First-principles data

Zn₂GeSiP₄ [I-4, no. 82], at 600 K / r2SCAN meta-GGA / percentage ratio of third-order to harmonic forces under classical thermal sampling 22 / percent 4-phonon contribution to τ⁻¹ of heat-carrying phonons 12 / percent of lattice heat conduction due to interband phonon tunneling 1
Sr₂ZnAsN [P2₁/m, no. 11] / r2SCAN meta-GGA / ωLO,max 644 cm-1
Hg₂GeSiP₄ [I-4, no. 82] / r2SCAN meta-GGA / largest linear electro-optic coefficient 5.68 pm/V / maximum n³r 269 pm/V / highest n³r normalized by the relative permittivity in the field direction 15.5 pm/V
Sr₂CaF₇ [C2/m, no. 12] / HSE06 hybrid DFT / high-frequency dielectric constant ε∞ 2.74 / refr. index 1.65 / optical birefringence 0.401 / reflectance in the transparent region below the gap 0.061 / optical polarizability 12.3 Å³ per formula unit
Cu₂NiSiS₄ [Fmm2, no. 42] / r2SCAN meta-GGA / vib. free energy (50 K) 44 meV atom⁻¹ / vib. free energy (100 K) 42 meV atom⁻¹ / vib. free energy (200 K) 27 meV atom⁻¹ / vib. free energy (298 K) 3 meV atom⁻¹ / vib. free energy (600 K) -110 meV atom⁻¹ / vib. free energy (1000 K) -318 meV atom⁻¹
Ca₃BiAs [Pmmn, no. 59] / r²SCAN+rVV10 / rms displacement u_rms of Ca along [100] at T = 298 K 0.110 angstrom / RMS atomic displacement (Ca, b axis, 298 K) 0.151 angstrom / root-mean-square displacement of calcium along the c axis at 298 K 0.113 angstrom / rms displacement u_rms of Bi along [100] at T = 298 K 0.088 angstrom / RMS atomic displacement (Bi, b axis, 298 K) 0.129 angstrom / root-mean-square displacement of bismuth along the c axis at 298 K 0.113 angstrom
Ba3Y(BO3)3 [R-3], at 600 K / r2SCAN meta-GGA / median mean free path (MFP) of heat-conducting phonons 9.1 nm / median phonon group velocity (heat-carrying modes) 2.5 km/s / median phonon lifetime (heat-carrying modes) 3.7 ps
ScV₂O₆ [Cm, no. 8] / r²SCAN+U / net magnetization 0.11 μB per atom
CaVO₂ [R-3m, no. 166], at 300 K / r²SCAN+U / κL 31 W m⁻¹ K⁻¹ / isotopically pure lattice thermal conductivity 32 W m⁻¹ K⁻¹ / lattice contribution to the thermal conductivity with 100 nm grains 18 W m⁻¹ K⁻¹ / lattice thermal diffusivity (D_lat) 11 mm²/s / volumetric heat capacity at constant volume 2.87 MJ/(m³ K) / mode-heat-capacity-weighted average anharmonic linewidth as a percentage of frequency 0.69
Y₆UO₁₂ [R-3, no. 148], electrons as charge carriers / HSE06 + spin-orbit coupling (remark: The electrons are so heavy that they may hop rather than move in bands, which the calculation assumes) / (S²σ/τ)_max at T = 300 K 0.57 ×10¹⁰ W/(m K² s) / (S²σ/τ)_max at T = 600 K 0.30 ×10¹⁰ W/(m K² s) / (S²σ/τ)_max at T = 900 K 0.20 ×10¹⁰ W/(m K² s)
alpha-Y₂TiO₅, electrons as charge carriers / r²SCAN + spin-orbit coupling / (S²σ/τ)_max at T = 300 K 9.6 ×10¹⁰ W/(m K² s) / (S²σ/τ)_max at T = 600 K 15 ×10¹⁰ W/(m K² s) / (S²σ/τ)_max at T = 900 K 19 ×10¹⁰ W/(m K² s)
Sn(SCN)2 [P-1] / r²SCAN and r²SCAN+rVV10 / static dielectric constant ε0 14.8
Zr₅CSb₃ [P6₃/mcm, no. 193] / r2SCAN meta-GGA / averaged Zr self-IFC 156 N/m / averaged C self-IFC 146 N/m / averaged Sb self-IFC 157 N/m
MnGeSe3 [R-3], at 600 K / r²SCAN+rVV10 / phonon frequency below which 50% of the heat is carried for a grain size of 100 nm 48 cm-1 / phonon frequency below which 90% of the heat is carried for a grain size of 100 nm 84 cm-1
NaZn(CO3)(OH) [Pc] / r2SCAN meta-GGA / elastic constant C44 26.5 GPa / elastic constant C55 12.1 GPa / elastic constant C66 17.8 GPa / elastic constant C15 -1.2 GPa / elastic constant C25 0.7 GPa / elastic constant C35 -0.8 GPa
BaCa₃(CO₃)₄ [R32, no. 155] / r2SCAN meta-GGA (remark: has imaginary modes) / min. phonon freq. (imag. as negative) -44 cm-1 / ω_max 1577 cm-1 / highest zone-center longitudinal optical phonon frequency 1577 cm-1
NaBa₃BiO₆ [R-3c, no. 167], electrons as charge carriers / HSE06 + spin-orbit coupling / Seebeck coefficient at 300 K and a carrier concentration of 1e+18 cm⁻³ -416 uV/K / Seebeck coefficient at 300 K and a carrier concentration of 1e+19 cm⁻³ -225 uV/K / Seebeck coefficient at 300 K and a carrier concentration of 1e+20 cm⁻³ -76 uV/K / Seebeck coefficient at 300 K and a carrier concentration of 1e+21 cm⁻³ -16 uV/K
Ba₃SmInS₆ [R-3c, no. 167], at 300 K / r²SCAN+rVV10 / median mean free path (MFP) of heat-conducting phonons 35 nm / median phonon group velocity (heat-carrying modes) 2.4 km/s / median phonon lifetime (heat-carrying modes) 13 ps
SnO [Cmce, no. 64] / r²SCAN + spin-orbit coupling / relaxation-time-normalized electrical conductivity of the undoped crystal at 900 K 0.00047 ×10¹⁸ per Ω m s
CaLaNS [R3m, no. 160] / r2SCAN meta-GGA (remark: signs depend on the cell's orientation) / electronic part of the linear electro-optic coefficient r22 -0.84 pm/V / electronic part of the linear electro-optic coefficient r33 0.17 pm/V / electronic part of the linear electro-optic coefficient r13 0.64 pm/V / electronic part of the linear electro-optic coefficient r51 0.70 pm/V
Ca3HfZr2N6 [C2/m] / r2SCAN meta-GGA / wavenumber of the most intense infrared band 244 cm-1 / band strength A of the most intense IR absorption 6631 km/mol / ΣI_IR 24665 km/mol / ωLO,max 615 cm-1
Na₃AuO₂ [P4₂/mnm, no. 136], electrons as charge carriers / HSE06 + spin-orbit coupling / Seebeck coefficient at 900 K and a carrier concentration of 1e+18 cm⁻³ -712 uV/K / Seebeck coefficient at 900 K and a carrier concentration of 1e+19 cm⁻³ -514 uV/K / Seebeck coefficient at 900 K and a carrier concentration of 1e+20 cm⁻³ -320 uV/K / Seebeck coefficient at 900 K and a carrier concentration of 1e+21 cm⁻³ -146 uV/K
Mn₂WSe₄ [P1, no. 1], at 300 K / r2SCAN meta-GGA / lattice thermal conductivity (κl) along [100] 3.3 W m⁻¹ K⁻¹ / lattice thermal conductivity along [010] 2.9 W m⁻¹ K⁻¹ / lattice thermal conductivity along the c axis 2.5 W m⁻¹ K⁻¹
ordered Mg₀.₇₅Cd₀.₂₅S [P-43m, no. 215], at 300 K / r2SCAN meta-GGA / frequency at which the normalised accumulated lattice thermal conductivity reaches 50% 45 cm-1 / frequency at which the normalised accumulated lattice thermal conductivity reaches 90% 150 cm-1